Computed values

[GGA-PBEsol] LaCoBC (space group Cc): formation enthalpy = -0.29 eV atom⁻¹
[r2SCAN+rVV10] PtTeCl2 (space group P2_1/m), oxygen dopant on a chlorine site (OCl) (1-fold site), 1 out of 16: total magnetic moment per cell = 1 Bohr magnetons, maximum atom-resolved spin moment = 0.267 Bohr magnetons